Simulation summary

Calculations on further H atom added to Rh(111) with an existing H coverage of 7.9 atoms nm⁻² (1.01 nm² cell) with rev-vdW-DF2 yield a net Bader charge on the adsorbate of -0.13 e, a work function change on adsorption of 0.02 eV and a highest harmonic wavenumber of the adsorbate of 1132 cm-1.
With r2SCAN+rVV10, we obtain for CHF3/α-cristobalite SiO2(101), single-silanol density 4.9 nm⁻² (coverage 0.61 per nm², intact) a net Bader charge on the adsorbate of -0.01 e and a vacuum level shift on adsorption of 0.04 eV.
With rev-vdW-DF2, we obtain for cyclo[CCCHCHCH] adsorbed on Mo(110) precovered with 10.7 O per nm² (1.12 nm² cell) (remark: the layer has a lower arrangement that the search missed) a net Bader charge on the adsorbate of -0.93 e, a work function change on adsorption of -0.42 eV and a highest harmonic wavenumber of the adsorbate of 3142 cm-1.
With rev-vdW-DF2, we obtain for Ru(CH3C(CH)C(CH2)CH3)(CO)3 on Ru(10-15) a net Bader charge on the adsorbate of -1.13 e, a work function change on adsorption (one adsorbate per 1.69 nm²) of 0.00 eV and a highest harmonic wavenumber of the adsorbate of 3082 cm-1.
With rev-vdW-DF2, we obtain for Ti(cyclo[CCHCHCHCHCH]) adsorbed on N/Ti-terminated TiN(100) a net Bader charge on the adsorbate of 0.03 e, a work function change on adsorption (one adsorbate per 1.07 nm²) of 0.22 eV and a highest harmonic wavenumber of the adsorbate of 3114 cm-1.
Calculations on Ir(MeCp)(chd) adsorbed on Ir(111) precovered with 3.7 NH per nm² (1.61 nm² cell, chd: 1,3-cyclohexadiene) with rev-vdW-DF2 (remark: the search may have missed a lower arrangement of the layer) yield a net Bader charge on the adsorbate of 0.00 e, a work function change on adsorption of -0.27 eV and a highest harmonic wavenumber of the adsorbate of 3150 cm-1.
Calculations on Si(100)-(2×1) with one H on each dimer atom and adsorbed BCl3 (coverage 0.85 per nm², intact) with r2SCAN+rVV10 yield a net Bader charge on the adsorbate of -0.02 e and a vacuum level shift on adsorption of 0.01 eV.
With r2SCAN+rVV10, we obtain for TaF5 on unpassivated, bare Cu(111) (coverage 1.14 per nm², intact) a net Bader charge on the adsorbate of -0.30 e and a work function change on adsorption of 0.41 eV.